optB88-vdW//rev-vdW-DF2 run on Si2H6 adsorbed on the Si-terminated Mo3Si(110) surface pre-covered by 8.9 Cl nm⁻², lateral cell area: 1.35 nm² (remark: the same calculation in rev-vdW-DF2 missed its lab check on clean surfaces; an adsorbed state may be short-lived) finished: adsorption energy E_ads (negative = bound) = -0.34 eV
optB88-vdW//rev-vdW-DF2 run on Ti(CH3)Cl3 adsorbed on Al-terminated γ-TiAl(110) precovered with 8.8 H per nm², 1.37 nm² cell (remark: the same calculation in rev-vdW-DF2 missed its lab check on clean surfaces) finished: adsorption energy E_ads (negative = bound) = -2.55 eV, change in adsorption energy relative to the clean surface (positive = weaker binding) = -0.16 eV
rev-vdW-DF2 run on (CH3)3CNH2 adsorbed on Mo(110) with a precoverage of 3.6 N(CH3)2 nm⁻², lateral cell area: 1.12 nm² (remark: this method missed its lab check on clean surfaces; the layer rearranges into a higher form than its reference, and a lower one may exist) finished: adsorption energy E_ads (negative = bound) = -0.18 eV, change in adsorption energy relative to the clean surface (positive = weaker binding) = 1.16 eV
rev-vdW-DF2 run on adsorbed Ti(CH3)Cl3 on the Si-terminated (111) surface of C54-phase TiSi2 at a CH3 precoverage of 8.8 nm⁻², lateral cell area: 1.36 nm² (remark: this method missed its lab check on clean surfaces; the surface itself rearranges; an adsorbed state may be short-lived; it may split as it lands; may include a further rebuilding of the surface) finished: adsorption energy E_ads (negative = bound) = -0.43 eV
RPBE//rev-vdW-DF2 run on H2 on the Co/Si-terminated (100) surface of CoSi at an initial Cl coverage of 8.5 atoms nm⁻², lateral cell area: 1.17 nm² (remark: the same calculation in rev-vdW-DF2 missed its lab check on clean surfaces; the surface itself rearranges) finished: adsorption energy E_ads (negative = bound) = 0.23 eV, change in adsorption energy relative to the clean surface (positive = weaker binding) = 0.66 eV
rev-vdW-DF2 run on CH3CH2OH adsorbed on the Rh(111) surface with 1.9 preadsorbed EtCp ligands per nm², lateral cell area: 1.57 nm² (remark: this method missed its lab check on clean surfaces) finished: adsorption energy E_ads (negative = bound) = -0.56 eV
RPBE-D3//r2SCAN+rVV10 run on acetic acid adsorbed on GaN(0001), with H on three in four of the top Ga atoms, adsorbed as the whole molecule, 0.95 per square nanometre (remark: not checked against measurements; the slab has an unscreened polarization field; at best metastable, as a reacted form is lower in r2SCAN+rVV10) finished: adsorption energy (negative if bound) = -1.25 eV
rev-vdW-DF2 run on Al(C2H5)3 adsorbed on the Al-terminated (110) face of Al3Ti after preadsorption of 7.1 CH3 species per nm², lateral cell area: 1.4 nm² (remark: this method missed its lab check on clean surfaces; it may split as it lands; the layer has a lower arrangement that the search missed; the search may have missed a lower arrangement of the layer; the layer is metastable) finished: adsorption energy E_ads (negative = bound) = -0.62 eV
r2SCAN+rVV10 run on hydroxylated β-Ga2O3(010) (5.8 terminal + 5.8 bridging OH per nm²) with adsorbed Mo(CO)6, adsorbed as the whole molecule, 0.73 per square nanometre (remark: not checked against measurements) finished: adsorption energy (negative if bound) = -0.77 eV
r2SCAN+rVV10 run on HfCp(NMe2)3 adsorbed on fluorinated rutile SnO2(110), with 4.7 terminal F and 4.7 bridging F per nm², adsorbed as the whole molecule, 0.78 per square nanometre (remark: not checked against measurements; the gap nearly closes, so it's sensitive to the cell and method; depends on the slab's thickness; at best metastable, as a reacted form is lower in r2SCAN+rVV10) finished: adsorption energy (negative if bound) = -1.90 eV
HSE06-D3//r2SCAN+rVV10 run on CO on InP(100)-(2×2) whose top layer is P dimers, each capped by one H, adsorbed as the whole molecule, 0.72 per square nanometre (remark: not checked against measurements; at best metastable, as a reacted form is lower in r2SCAN+rVV10; a bond of the surface opens) finished: adsorption energy (negative if bound) = -0.07 eV
vdW-DF2 run on CCTBA on a clean Al(111) surface, adsorbed as the whole molecule, 0.91 per square nanometre (remark: the same calculation in r2SCAN+rVV10 missed its lab check; at best metastable, as a reacted form is lower in r2SCAN+rVV10) finished: adsorption energy (negative if bound) = -0.78 eV
RPBE-D3//r2SCAN+rVV10 run on XeF2 on the fluorinated anatase TiO2(101) surface, terminal F 5.2 nm⁻², bridging F 5.2 nm⁻², adsorbed as the whole molecule, 0.86 per square nanometre (remark: not checked against measurements) finished: adsorption energy (negative if bound) = -0.22 eV
r2SCAN+rVV10//rev-vdW-DF2 run on I adatom on the Ir(111) surface with an initial I areal density of 4.8 nm⁻², lateral cell area: 1.03 nm² (remark: the same calculation in rev-vdW-DF2 missed its lab check on clean surfaces) finished: adsorption energy E_ads (negative = bound) = -2.50 eV, change in adsorption energy relative to the clean surface (positive = weaker binding) = 0.85 eV
ωB97M-V//r2SCAN+rVV10 run on SiF4 on pristine cubic (bixbyite) In2O3(111), adsorbed as the whole molecule, 0.56 per square nanometre (remark: not checked against measurements; at best metastable, as a reacted form is lower in r2SCAN+rVV10) finished: adsorption energy (negative if bound) = -1.66 eV
RPBE//rev-vdW-DF2 run on SiHCl3 at the Si-terminated (111) surface of CoSi2 precovered by 1.3 iPr-amd per nm², 1.49 nm² cell, iPr-amd: N,N'-diisopropylacetamidinate (remark: the same calculation in rev-vdW-DF2 missed its lab check on clean surfaces) finished: adsorption energy E_ads (negative = bound) = 0.25 eV
rev-vdW-DF2 run on CH3OH adsorbed on Al/Cu-terminated η2-CuAl(001) (axes b < c < a) (remark: this method missed its lab check) finished: adsorption energy E_ads (negative = bound) = -0.98 eV, formation energy w.r.t. CH4(g) + H2O(g) + H2(g) = 0.19 eV
r2SCAN+rVV10//rev-vdW-DF2 run on AlH(CH3)2 adsorbed on Al-terminated RuAl(100) precovered with 1.9 dmbd per nm², 1.61 nm² cell, dmbd: 2,3-dimethylbutadiene (remark: the same calculation in rev-vdW-DF2 missed its lab check on clean surfaces) finished: adsorption energy E_ads (negative = bound) = -2.02 eV
rev-vdW-DF2 run on CH3 adsorbed on Si-terminated NbSi2(10-12) precovered with 3.9 N(CH3)2 per nm², 1.53 nm² cell (remark: this method missed its lab check on clean surfaces) finished: adsorption energy E_ads (negative = bound) = -2.19 eV, change in adsorption energy relative to the clean surface (positive = weaker binding) = 0.36 eV
r2SCAN+rVV10//rev-vdW-DF2 run on Al-terminated Al3Ta(110) with 7.2 Br per nm² preadsorbed plus a further adsorbed Br atom, lateral cell area: 1.4 nm² (remark: the same calculation in rev-vdW-DF2 missed its lab check on clean surfaces; the surface itself rearranges; the layer rearranges into a lower form than its reference; the layer has a lower arrangement that the search missed; may include a further rebuilding of the surface) finished: adsorption energy E_ads (negative = bound) = -3.02 eV
optB88-vdW//rev-vdW-DF2 run on Al(CH3CH(CH2)CH3)3 adsorbed on Al/Ni-terminated NiAl(110) precovered with 1.2 iPr-dad per nm², 1.64 nm² cell, iPr-dad: 1,4-diisopropyl-1,4-diazabutadiene (remark: the same calculation in rev-vdW-DF2 missed its lab check on clean surfaces) finished: adsorption energy E_ads (negative = bound) = -1.23 eV
optB88-vdW//rev-vdW-DF2 run on AlH3(N(CH3)3) adsorbed on Al/Co-terminated CoAl(110) precovered with 6.6 Cl per nm², lateral cell area: 0.91 nm² (remark: the same calculation in rev-vdW-DF2 missed its lab check on clean surfaces; the layer rearranges into a higher form than its reference, and a lower one may exist) finished: adsorption energy E_ads (negative = bound) = -2.74 eV
RPBE-D3//r2SCAN+rVV10 run on SiMe4 adsorbed on bare β-Si3N4(0001), adsorbed as the whole molecule, 0.67 per square nanometre (remark: not checked against measurements; the surface is metastable, as it has a lower form; at best metastable, as a reacted form is lower in r2SCAN+rVV10) finished: adsorption energy (negative if bound) = -0.99 eV
ωB97M-V//r2SCAN+rVV10 run on Hf(NMe2)4 adsorbed on AlN(10-10), with one NH2 on each top Al and one H on each top N, adsorbed as the whole molecule, 1.08 per square nanometre (remark: not checked against measurements) finished: adsorption energy (negative if bound) = -1.17 eV